First-principles data

At the GFN1-xTB (tight binding) level, monoclinic ordered GaP0.875Sb0.125 (Cm, #8) (+1.5% [010] uniaxial strain) shows an energy relative to the unstrained cell of 1.503 meV/atom and a uniaxial stress, positive in tension of 1.393 GPa.
At the PBE level, a sheet of GaS (+1.5% biaxial strain in its plane) shows an energy relative to the unstrained cell of 3.430 meV/atom and a mean in-plane stress, positive in tension of 1.417 N/m.
At the MACE-MPA-0 (machine-learned potential) level, BaNaP6 (Cm) (+2.25% shear strain between [001] and [010]) shows an energy relative to the unstrained cell of -0.015 meV/atom and a shear stress of -0.010 GPa.
At the MACE-MPA-0 (machine-learned potential) level, hexagonal AlTi6SiC4 (P-6m2, #187) (-0.75% (0001) biaxial strain) shows an energy relative to the unstrained cell of 1.950 meV/atom and a mean in-plane stress, positive in tension of -3.420 GPa.
At the PBEsol level, monoclinic Ge2Sb2Se2Te3 (Cm, #8) (+1.5% (100) biaxial strain, out-of-plane dimension fixed) shows an energy relative to the unstrained cell of 4.019 meV/atom and a mean in-plane stress, positive in tension of 1.588 GPa.
According to PBE, orthorhombic ordered In0.875Ga0.125P0.5As0.5 (Pmm2, #25) (+0.8% (001) biaxial strain) has an energy relative to the unstrained cell of 0.778 meV/atom and a mean in-plane stress, positive in tension of 0.560 GPa.
According to PBEsol, rhombohedral TiBaO3 (+1.5% [0001] uniaxial strain) has an energy relative to the unstrained cell of 1.852 meV/atom and a uniaxial stress, positive in tension of 3.384 GPa.
According to PET-MAD-S 1.6 (machine-learned potential), a 2D form of ordered MoS1.5Te0.25Se0.25 (+3% in-plane biaxial strain) has an energy relative to the unstrained cell of 22.42 meV/atom and a mean in-plane stress, positive in tension of 3.754 N/m.
According to PBE, rhombohedral ordered Cd0.5Hg0.5Se0.5Te0.5 (R3m, #160) (+1% (0001) biaxial strain) has an energy relative to the unstrained cell of 1.298 meV/atom and a mean in-plane stress, positive in tension of 0.699 GPa.
At the PET-MAD-S 1.6 (machine-learned potential) level, orthorhombic PdPtSi2 (Pmn21, #31) (-1% [100] uniaxial strain) shows an energy relative to the unstrained cell of 0.544 meV/atom and a uniaxial stress, positive in tension of -1.175 GPa.
According to Tersoff (force field), SiGe (Cm) (-1.5% uniaxial strain along [100]) has an energy relative to the unstrained cell of 2.117 meV/atom and a uniaxial stress, positive in tension of -2.106 GPa.
At the PET-OMAD-S (machine-learned potential) level, rhombohedral Ni4Ti3 (R-3, #148) (strained +1.12% in shear between [11-20] and [1-100]) shows an energy relative to the unstrained cell of 0.192 meV/atom and a shear stress of 0.441 GPa.